DFT results

HfTiNbVO₈ (Cm) / r2SCAN meta-GGA / magnetization M: 0.17 Bohr magnetons per atom
hcp Ni (P63/mmc), (0001) surface, 4.0 Å film / DFT (PBEsol) / magnetization M: 0.70 Bohr magnetons per atom
H₄MgMnO₄, 2D form / HSE06 hybrid DFT (remark: not the ground state) / magnetization M: 0.50 Bohr magnetons per atom
BaFe₂OS₂ (Pmmn), (100) surface plane, 3.8 Å film / DFT (PBEsol) / magnetization M: 0.99 Bohr magnetons per atom
MnCo (P6̄m2), (112̄0) surface plane, 7.3 Å film / DFT (PBE) (remark: doubtful) / magnetization M: 1.01 Bohr magnetons per atom
L10 FePt (P4/mmm), (110) surface, 9.5 Å film / WC / magnetization M: 1.70 Bohr magnetons per atom
Zr2Ti2VN5 (Imm2), (010) surface, 4.4 Å film / DFT (PBEsol) / magnetization M: 0.05 Bohr magnetons per atom
tetrataenite (NiFe), (110) surface plane, 3.5 Å film / DFT (PBEsol) / magnetization M: 1.78 Bohr magnetons per atom
cobalt metal (Fm3̄m), (001) surface plane, 20.8 Å film / PW91 / magnetization M: 1.65 Bohr magnetons per atom
CoNiCu (I4mm), (110) surface plane, 5.3 Å film / DFT (PBE) / magnetization M: 0.80 Bohr magnetons per atom
CoCuAl (F4̄3m), (110) surface plane, 3.9 Å film / DFT-LDA / magnetization M: 0.19 Bohr magnetons per atom
TiVO₄ (Cmmm), (100) surface plane, 12.9 Å film / r2SCAN meta-GGA / magnetization M: 0.17 Bohr magnetons per atom
bcc elemental iron (Im3̄m), (110) surface plane, 7.9 Å film / DFT (PBE) / magnetization M: 2.29 Bohr magnetons per atom
V₂MnFe (P4/mmm), (110) surface plane, 6.0 Å film / DFT (PBEsol) (remark: doubtful) / magnetization M: 0.19 Bohr magnetons per atom
Fe₆CoNiB₈ (Pm) / DFT (PBEsol) / magnetization M: 0.35 Bohr magnetons per atom
CoCu₂ (P3̄m1), (0001) surface plane, 19.0 Å film / DFT (PBEsol) / magnetization M: 0.53 Bohr magnetons per atom
manganese thiophosphate (C2/m), 2D form, 1 layer / r2SCAN+rVV10 (remark: not the ground state) / magnetization M: 1.00 Bohr magnetons per atom
L11 NiCu / DFT (PBE) / magnetization M: 0.06 Bohr magnetons per atom
ScVTe₁₀ (Amm2), 2D form, 1 layer / PBE+D3(BJ) (remark: doubtful) / magnetization M: 0.07 Bohr magnetons per atom
NaCoF₄ (Cmmm), (010) surface plane, 3.6 Å film / DFT (PBEsol) / magnetization M: 0.67 Bohr magnetons per atom
Li₂FeCoO₄ (C2/m) / DFT (PBEsol) / magnetization M: 0.12 Bohr magnetons per atom
LuFeAlO₄ (Cm) / r2SCAN meta-GGA / magnetization M: 0.57 Bohr magnetons per atom
NbV3Se8 (C2/m) / optB88-vdW / magnetization M: 0.33 Bohr magnetons per atom
TiPS₃ (R3̄) / PBE+D3(BJ) (remark: doubtful) / magnetization M: 0.08 Bohr magnetons per atom
cobalt monoaluminide (R3̄m), (101̄1) surface plane, 7.0 Å film / DFT (PBE) / magnetization M: 0.61 Bohr magnetons per atom
GeCrTe₃ (R3̄), 2D form, 1 layer / r2SCAN+rVV10 / magnetization M: 0.60 Bohr magnetons per atom
Sr₂SbVO₆ (Fm3̄m) / PBE+U / magnetization M: 0.20 Bohr magnetons per atom
ordered W₀.₅Mo₀.₅VO₅ (P4̄), 2D form, 2 layers / DFT (PBE) / magnetization M: 0.14 Bohr magnetons per atom
CaCoNiP₂ (I4̄m2), (100) surface plane, 3.8 Å film / DFT (PBEsol) / magnetization M: 0.00 Bohr magnetons per atom
Fe2PtPd (Pmmm), (110) surface, 6.5 Å film / DFT (PBE) / magnetization M: 1.71 Bohr magnetons per atom
NaTiWO₄ (P3m1), 2D form, 1 layer / PBE+D3(BJ) / magnetization M: 0.09 Bohr magnetons per atom
Cs₂MnHgF₆ (Fm3̄m) / r2SCAN meta-GGA / magnetization M: 0.30 Bohr magnetons per atom